Computed values

Compound	Symmetry	System	Functional	Remark	Result	experimental value
Fe$_6$PtPdNi$_2$	P4mm	Cr$_\text{Fe}$ (site 3 of 6), x_Cr = 8.33%	GGA-PBEsol	doubtful	lattice constant a 2.645 Å; lattice constant c 17.13 Å; mean distance from the doped site to its 12 nearest neighbours 2.594 Å; change in volume per atom 0.007 %	-
Ni6Ge2Si	P-62m	(10-10) surface, 5.6 Å film	HSE06	doubtful: it includes the strain energy of another functional's geometry	surface energy 1.90 J/m2	-
(001) In$_2$S$_2$Se surface	C2/c	8.9 Å thin film	PET-OMAD-S (machine-learned potential)	-	surface energy 0.03 J/m2	-
B20 NiSi	P2$_1$3	Ir$_\text{Si}$, site fraction 1/16	GGA-PBEsol	-	density of states within about 0.4 eV of the Fermi level 0.352 states/eV per atom	-
ScHf2Ir9	P4/mmm	neutral Ir vacancy (site 1 of 4), 24-atom cell	r²SCAN	-	density of states within about 0.4 eV of the Fermi level 0.808 states/eV per atom	-
Rh$_2$Ga$_2$Ge	P$\bar{3}$m1	-	HISS	-	density of states within about 0.4 eV of the Fermi level 0.342 states/eV per atom	-
ZnSnSb$_2$	I$\bar{4}$2d	Cd$_\text{Zn}$, site fraction 1/8	r²SCAN	-	lattice constant a 6.354 Å; lattice constant c 12.69 Å; mean distance from the doped site to its 4 nearest neighbours 2.788 Å; change in volume per atom 1.319 %	-
Mg$_3$Zn$_4$S$_2$Se$_5$	R3m	neutral V$_\text{Zn}$ (site 1 of 4), 42-atom supercell, elemental reference states	r²SCAN+D3(BJ)	doubtful: it includes the strain energy of another functional's geometry	defect formation energy 4.00 eV	-
tetragonal SrHfO3	I4/mcm	C substituting for O (6-fold site), 1 in 18	r²SCAN	-	lattice constant a 5.735 Å; lattice constant c 8.446 Å; mean distance from the doped site to its 2 nearest neighbours 2.235 Å; change in volume per atom 1.557 %	-
(010) NiCuAl surface	Cmcm	17.6 Å thin film	r²SCAN	-	density of states within about 0.2 eV of the Fermi level 0.409 states/eV per atom	-
Au$_2$In$_2$SnSb	P$\bar{4}$m2	Bi$_\text{Sb}$, site fraction 1/4	r²SCAN+SOC	-	substitution energy 0.09 eV	-
(10$\bar{1}$0) Sc$_2$HfZn$_6$ surface	P6/mmm	19.3 Å thin film	r²SCAN+SOC	-	work function 4.21 eV	-
Pd$_3$PtSi$_4$	Pm	-	GGA-PBEsol	-	longitudinal speed of sound in a polycrystal 5.542 km/s; transverse speed of sound in a polycrystal 2.851 km/s; elastic Debye temperature 388.7 K	-
(11$\bar{2}$0) MgBe$_2$P$_2$ surface	P$\bar{3}$m1	10.9 Å thin film	WC	doubtful: it includes the strain energy of another functional's geometry	surface energy 1.15 J/m2	-
W4Te3S5	Pm	-	r²SCAN+rVV10	-	density of states within about 0.4 eV of the Fermi level 0.222 states/eV per atom	-
(010) BaPbHgO$_2$Br$_2$ surface	Cm	6.2 Å thin film	HISS+SOC	-	calculated band gap 4.01 eV	-
Zn3V2O8	Cmce	Hf substituting for V, 1 in 4	TM	doubtful: it includes the strain energy of another functional's geometry	substitution energy -0.12 eV	-
MgPt2Zn2Ga2	R-3m	Al substituting for Pt, 1 in 8	HSE06	-	density of states within about 0.4 eV of the Fermi level 0.246 states/eV per atom	-
TbVO4	I41/amd	(100) surface, 10.7 Å film	GGA-PBEsol	-	surface energy 0.56 J/m2	-
zinc-blende GaP	F-43m	Cl substituting for P, 1 in 16	MS-B86bl	-	calculated widest gap near the Fermi level 1.413 eV; calculated gap between filled and empty levels 0.000 eV	GaP (F-43m): band gap = 2.25 eV (p-type)
MgO	Ibam	neutral H$_\text{i}$, 48-site supercell, μ_Mg at the Mg-rich limit	r²SCAN	-	defect formation energy 2.50 eV	-
Ga3Al2N2Sb3	Cm	-	vdW-DF3-opt2	doubtful: it includes the strain energy of another functional's geometry	energy of formation -0.05 eV/atom	-
(100) Li$_3$ClI$_2$ surface	Imm2	6.4 Å thin film	HSE06	-	ionization energy 7.08 eV	-
langasite-type Ca$_3$Al$_3$Si$_2$TaO$_{14}$	-	neutral V$_\text{Ca}$, 46-atom supercell, elemental reference states	r²SCAN+rVV10	doubtful: the cell isn't fully relaxed	defect formation energy 11.49 eV	-
(010) LaFe$_2$C$_2$ surface	Fddd	8.5 Å thin film	r²SCAN	-	surface energy 1.39 J/m2	-
(100) MgCd$_4$O$_5$ surface	I$\bar{4}$	7.8 Å thin film	HSE03	-	ionization energy 6.05 eV	-
PbSi$_8$C	Cm	-	HSE06	-	calculated band gap 0.00 eV	-
AgBSe$_2$	P$\bar{1}$	ultrathin sheet, number of layers: 2	N12-SX	-	electron affinity 3.68 eV	-
NbRh$_5$Si	P4/mmm	neutral V$_\text{Si}$, cell size N$_{atoms}$ = 28	r²SCAN	-	density of states within about 0.4 eV of the Fermi level 0.824 states/eV per atom	-
Hf$_2$TaSe$_6$	C2/m	-	r²SCAN+D3(BJ)	-	density of states within about 0.2 eV of the Fermi level 0.309 states/eV per atom	-
(001) ScCr$_2$Te$_4$ surface	C2/m	12.2 Å thin film	HSE12s	doubtful: it includes the strain energy of another functional's geometry	surface energy 0.67 J/m2	-
V5Al	Cmmm	-	rev-vdW-DF2	doubtful: it includes the strain energy of another functional's geometry	energy of formation -0.10 eV/atom	-